- C5H13Cl3N2Mg (P21): optB88-vdW calculated minimum vertical band gap 5.616 eV
- HfSnPt2S8 (P2/m): GW (G0W0@PBEsol) calculated minimum vertical band gap 1.939 eV
- ordered Cd0.5Mg0.5Se (Cmc21): HSE06 calculated minimum vertical band gap 1.508 eV
- Cu2SiSe3 (Cc), (100)-plane biaxial strain: +4.5%: r²SCAN calculated minimum vertical band gap 0.408 eV
- BaZn2As2 (P-3m1), +2% biaxial strain in the (0001) plane: HSE06 calculated minimum vertical band gap 0.657 eV, 50th-percentile optical transition energy 3.699 eV
- zinc(II) sulfide (P42/mnm): DD-r2SCANH calculated minimum vertical band gap 3.949 eV; vs observed: ZnS (β, F-43m): band gap = 3.6 eV (0 K)
- Pb3STe2 (Immm), +1.5% biaxial strain in the (010) plane: HSE06 calculated minimum vertical band gap 0.969 eV, directionally averaged hole effective mass (harmonic mean) 0.142 m_0, E(ε) − E(0) 5.294 meV per atom, avg. in-plane stress (+ = tension) 1.738 GPa
- ordered Cd0.5Zn0.5S0.25Se0.75 (P3m1): WC calculated minimum vertical band gap 0.769 eV